First-principles data

Within r2SCAN+rVV10, the reaction O-H* + Ru(tmm)(CO)3 → O-Ru(CO)3(tmm·H)* (Ru(tmm)(CO)3 = tricarbonyl(trimethylenemethane)ruthenium) at a full inhibitor layer of (dimethylamino)dimethyl(octyl)silane (bound by SiMe2(nOct)(NMe2) + H* → SiC10H23* + C2H7N; 0.7 per nm²) on model SiOCH: methylated a-SiO2, 2.8 Si-CH3 nm⁻², 1.4 OH nm⁻² (lateral cell area: 1.45 nm²) (remark: not checked against measurements; one patch of a glass that a learned potential made; the slab may have a lower form) is found to have an energy of the transition state with respect to the separated reactants of 2.09 eV, a reaction barrier from the adsorbed state of 2.61 eV, a TS energy on the inhibited surface relative to that on the uninhibited surface, each at its best site of 1.63 eV and an adsorbed-product state energy with respect to the isolated reactants of 1.26 eV.
Within HSE06 on r2SCAN geometries, an O atom (bonded to 1 In, 1 Ga and 1 Zn; 3.28 Å from the defect) at an O vacancy holding one H (charge +1; as H on metal; the missing O was bonded to 2 In, 1 Ga and 1 Zn; nearest metals In at 2.1 Å, Zn at 2.2 Å, Ga at 2.2 Å, In at 2.8 Å and Ga at 3.3 Å) in amorphous InGaZnO4 (cooled at 3 K/ps) (remark: such values missed their lab check; a learned potential made the glass; includes a lasting rearrangement of the glass) is found to have an electric quadrupole coupling constant C_Q of the O-17 nucleus of 4.97 MHz.